{"formula": "Hf2Zr2S3Se5", "sg": "Pm", "case": "Ta substituting for Zr (next to 1 S and 5 Se), 1 in 4", "xc": "MS1", "remark": "doubtful: it includes the strain energy of another functional's geometry", "substitution energy [eV]": 2.30}